Computed values

crystal & space group & system & theory & remark & result \\
\hline
MoPt2-type Pt$_2$W & - & r2SCAN-relaxed structure, a < b < c & r2SCAN with spin–orbit coupling & - & G/A (ballistic) across (001) 0.443 ×10¹⁵ S/m²; G/A (ballistic) across (100) 1.17 ×10¹⁵ S/m²; G/A (ballistic) across (010) 0.703 ×10¹⁵ S/m²; G/A (ballistic) across (110) 1.02 ×10¹⁵ S/m²; G/A (ballistic) across (101) 1.12 ×10¹⁵ S/m²; G/A (ballistic) across (011) 0.660 ×10¹⁵ S/m² \\
the reaction Mo((CH3)3CNH)((CH3)3CN)(NH2)* + H* → Mo((CH3)3CN)(NH2)* + (CH3)3CNH2* on Mo/N-terminated β-Mo2N(001) & - & - & optB88-vdW//rev-vdW-DF2 & this method puts whole depositions too far uphill; the program warned about an electronic state & energy of reaction with all species adsorbed separately 0.11 eV \\
wurtzite Al0.67Sc0.33N with Ga on 8.33% of the cation sites & - & (0001) film at -3% biaxial strain, one quasi-random Al28Sc16Ga4N48 cell & r2SCAN+rVV10 & this method missed its lab check & electromechanical coupling factor kt² 6.4 % \\
F_O in amorphous In-Ga-Zn-O (In:Ga:Zn = 2:1:3) & - & fluoride-type F with three In nearest neighbors (2.15, 2.19, 2.43 Å), defect in the +1 state & r2SCAN & a learned potential made the glass & harmonic frequency of the defect's highest localized mode with the host clamped 453 cm-1; Bader partial charge on that fluorine -0.81 e \\
C$_2$H$_5$* → C$_2$H$_4$* + H* step on ruthenium/silicon-terminated CsCl-type RuSi(110) & - & - & r2SCAN+rVV10//rev-vdW-DF2 & the same calculation in rev-vdW-DF2 missed its lab check & forward barrier E$_a$,fwd, referenced to the adsorbed reactant 0.77 eV \\
wurtzite GaN with Zn on 6.25% of the cation sites and Mo on 2.08% of the cation sites & - & stress-free, one quasi-random Ga44Zn3MoN48 cell & r2SCAN+rVV10 & - & Q$_{Bader}$(Ga), mean 1.67 e; Q$_{Bader}$(Zn), mean 1.12 e; Q$_{Bader}$(Mo), mean 2.26 e; Q$_{Bader}$(N), mean -1.64 e \\
an isolated pair of neutral Rh and Lu atoms & - & lowest electronic state found & scalar-relativistic r2SCAN & - & highest occupied molecular orbital (HOMO) energy at r = 0.35 Å -5.19 eV; highest occupied molecular orbital (HOMO) energy at r = 0.4 Å -2.57 eV; highest occupied molecular orbital (HOMO) energy at r = 0.45 Å -3.42 eV; highest occupied molecular orbital (HOMO) energy at r = 0.5 Å -2.96 eV; highest occupied molecular orbital (HOMO) energy at r = 0.6 Å -2.68 eV; highest occupied molecular orbital (HOMO) energy at r = 0.7 Å -2.76 eV \\
bare Ir(111) & - & C atom (in C4H10NSi; bonded to 2 H, N and C; one of 2 alike) of reacted SiH3(NEt2) (split into C4H10NSi (on Ir) and 3 × H (on Ir)), coverage 0.98 per nm² & PBEsol ΔSCF on r2SCAN+rVV10 geometries & its lab check passed, but had no case like this; other products may be lower; the hole is probably overscreened in this small cell; a charge-transfer final state, so the main line may lie higher & C 1s core-level binding energy relative to E$_F$ (calibrated against one experimental peak) 285.63 eV \\
gaseous Ta(NtBu)(OH)3 & - & name: (tert-butylimido)trihydroxotantalum & r2SCAN-D4//ωB97X-D3(BJ) & not checked against measurements; the ion is at best metastable & adiabatic electron affinity E$_{ea}$ -0.31 eV; anion vertical detachment energy 1.03 eV \\
bare NiSi (010) substrate (Pnma axes, b < a, c) & - & C atom (bonded to 3 H and Si; one of 3 alike) of intact adsorbed SiMe3Cl, surface coverage 0.89 nm⁻² & PBEsol ΔSCF on r2SCAN+rVV10 geometries & its lab check passed, but had no case like this; the thin slab distorts; the surface is metastable, as it has a lower form; at best metastable, as a reacted form is lower; the hole is probably overscreened in this small cell & C 1s core-level binding energy relative to E$_F$ (calibrated against one experimental peak) 284.55 eV \\
As substituting for one Ta atom at a depth of 3.3 Å in Si-terminated TaSi$_2$(10$\bar{1}$2) & - & - & RPBE on rescaled rev-vdW-DF2 geometries & the same calculation in rev-vdW-DF2 missed its lab check on pure metals; metastable, as a structure with a displaced host atom lies lower & E$_{form}$(As_Ta) with respect to AsH$_3$(g) − 3/2 H$_2$(g) and solid Ta 3.58 eV \\
CH$_3$Cl adsorbate on Co(0001) & - & - & rev-vdW-DF2 & - & shortest Cl–Co bond length between adsorbate and surface 2.41 Å; length of the longest C-H bond within the adsorbed species 1.10 Å; d_C–Cl of the adsorbed species 1.82 Å \\
dissociation of H from adsorbed SiH$_2$OC(CH$_3$)(CHC(CH$_3$)(O)), leaving SiHOC(CH$_3$)(CHC(CH$_3$)(O))* with H* also adsorbed, at Mo(321) & - & - & harmonic transition-state theory on optB88-vdW//rev-vdW-DF2 & the same calculation in rev-vdW-DF2 missed its lab check on barriers & log10 k$_{fwd}$ (s⁻¹) at 200 °C 12.1; log10 k$_{fwd}$ (s⁻¹) at 300 °C 12.4; log10 k$_{fwd}$ (s⁻¹) at 400 °C 12.5; base-10 logarithm of the per-site reverse rate constant in s⁻¹ at 300 °C and unit coverages 7.3 \\
clean anatase TiO$_2$(101) surface & - & ordered monolayer of the carboxylic acid C13H10O2 (R-COOH → RCOO* + H*, R = biphenyl-4-yl, H* on a surface anion), 3.45 molecules/nm², 2 per cell & optB88-vdW on rev-vdW-DF2 geometries & this kind of calculation missed its lab check; such changes were mostly too negative; protons moved, so the layer isn't quite the equation's product & ΔWF upon coating (vacuum-level offset, band bending not included) -1.82 eV \\
the reaction CH3C(CH)O* → CH3CCH* + O* on Al/Rh-terminated RhAl(110) & - & - & harmonic transition-state theory on optB88-vdW//rev-vdW-DF2 & the same calculation in rev-vdW-DF2 missed its lab check on barriers & log10 k$_{fwd}$ (s⁻¹) at 200 °C 4.9; log10 k$_{fwd}$ (s⁻¹) at 300 °C 6.3; log10 k$_{fwd}$ (s⁻¹) at 400 °C 7.3; base-10 logarithm of the per-site reverse rate constant in s⁻¹ at 300 °C and unit coverages 0.5 \\
the gas-phase dissociative electron attachment e⁻ + BeI2 → BeI⁻ + I & - & - & CCSD(T)//ωB97X-D3(BJ) & not checked against measurements & thermodynamic energy threshold E$_{thr}$ at 0 K 2.50 eV \\
the third transition state in the aqueous cleavage of the Si-O bond of SiF3-OPO(OH)2 (a cluster model of phosphosilicate glass) by HF & - & 3 further explicit waters, etchant at 1 mol/L, associative path; at this point: H transfer & ωB97M-V/SMD//B3LYP-D4 & - & WBI of the Si–O bond to the leaving group 0.33; q$_{IAO}$(central Si) 2.01 e; IAO partial charge of the leaving oxygen atom -0.84 e \\
amorphous In-Ga-Zn-O (In:Ga:Zn = 1:4:1) & - & O atom (bonded to 1 In and 2 Ga; 3.78 Å from the defect) at an O vacancy (charge 0; the missing O was bonded to 1 In and 2 Ga; nearest metals Ga at 1.6 Å, Ga at 1.7 Å, In at 2.0 Å, Ga at 3.0 Å and Ga at 3.3 Å) & r2SCAN & such values missed their lab check; a learned potential made the glass & NQCC C_Q for ¹⁷O 5.30 MHz; quadrupolar asymmetry 0.72 \\
removal of one chlorine atom from an isolated ZrCl$_4$(C$_2$H$_4$) molecule to leave ZrCl$_3$(C$_2$H$_4$) & - & - & r2SCAN-D4//ωB97X-D3(BJ) & not checked against measurements & BDE at 0 K 3.91 eV \\
amorphous WO$_3$ with an OH density of 4.1 nm⁻², as a model of native W oxide & - & MoOF4 adsorbed, A = 1.46 nm² per cell & r2SCAN+rVV10 & not checked against measurements; one patch of a glass that a learned potential made & molecular adsorption energy, E(surface + molecule) − E(surface) − E(molecule) -1.05 eV \\
CaCu$_2$Ge$_2$ & I4/mmm, no. 139 & orientation-averaged, single crystal, diffuse surface scattering (p = 0) & RPBE + a Boltzmann size-effect model & not checked against measurements; its bulk resistivity comes from a calculation that missed its lab check & square-wire resistivity at 295 K and 5 nm linewidth 38.5 μΩ·cm; square-wire resistivity at 295 K and 10 nm linewidth 25.0 μΩ·cm; square-wire resistivity at 295 K and 20 nm linewidth 18.2 μΩ·cm; square-wire resistivity at 295 K and 50 nm linewidth 14.3 μΩ·cm \\
gaseous InFI2⁺ & - & doublet, cation of: fluorodiiodoindium & ωB97X-D3(BJ) & - & In–F interatomic distance 1.883 Å; center-to-ligand In-I separation 2.627 Å; ∠F–In–I 141 deg; angle I-In-I 78 deg \\
RuCp2 adsorbed on Si(100)-(2×1), with one H on each dimer atom & - & coverage 0.85 per nm², intact & rev-vdW-DF2//r2SCAN+rVV10 & not checked against measurements & adsorption energy E$_{ads}$ (negative = exothermic) -0.51 eV \\
dried amorphous SiO2, with strained, exposed Si and 1.4 free OH per nm² & - & band of the O-H stretch of OH bonded to Si (one mode per cell) at the reacting site before the step O-H* + SiMe3(NMe2) → O-SiMe3* + HNMe2, 1.5 nm² cell & r2SCAN+rVV10 & one small patch, and a learned potential made the glass & average bond length for the stretching mode 0.960 Å; Cartesian force constant of the bonded pair projected onto the bond axis 50.7 eV/Å² \\